First-principles data

DFT-r2SCAN run on delta-TaN finished: formation enthalpy = -0.96 eV atom⁻¹ [observed: TaN (phase not stated): formation enthalpy -58.2 kcal/mol (298 K)]